First-principles data

1. MgB$_2$O$_4$ (space group I-4): derived from r²SCAN and from AFQMC on cohesion (with the RPA's size correction) cohesive energy per unit volume (AFQMC) 0.762 eV/Å³
2. CdCN$_2$ (space group R-3m): derived from r²SCAN and from AFQMC on cohesion (with the RPA's size correction) cohesive energy per unit volume (AFQMC) 0.342 eV/Å³